Q: What does r2SCAN+rVV10 on rev-vdW-DF2 geometries give for an ordered monolayer of the thiol C4H10S (R-SH → RS* + ½ H2, R = butyl) on clean copper (111) surface (3.64 molecules/nm², 1 per cell) (remark: not checked against measurements)?
A: The work function of the uncoated surface is 4.95 eV.